Calculated properties

r²SCAN+rVV10 predicts that the reaction MoOF4 → MoOF3* + F* at a full inhibitor layer of (dimethylamino)trimethylsilane (bound by SiMe3(NMe2) + H* → SiC3H9* + C2H7N; 2.8 per nm²), less one molecule per cell, on amorphous SiO2 with 4.1 OH per nm² (1.45 nm² cell) (remark: not checked against measurements; an unconfirmed saddle; one patch of a glass that a learned potential made; the slab has a lower form) has a ΔETS (vs. separated reactants) of 0.04 eV, an energy barrier with respect to the adsorbed state of 0.88 eV and a transition-state destabilization by the inhibitor (positive if raised), inhibited minus uninhibited surface at their respective best sites of 0.29 eV.